Calculated properties

Within HSEsol, trigonal HfMoTiN3 (P-3m1) is found to have a calculated band gap of 0.00 eV. trigonal NbBrCl (P3m1) was studied in LDA (remark: doubtful: the cells may be in different spin or electronic states, so their differences needn't come from the stated change), where its volume equals 19.7 Å³ per atom. orthorhombic SrCaMgBiSb (Cmc2_1) was studied in revTPSS (remark: doubtful: it includes the strain energy of another functional's geometry), where its formation energy equals -0.92 eV per atom. Within r2SCAN, tetragonal SrCu2Te2 (I4/mmm) is found to have a formation energy of -0.73 eV per atom.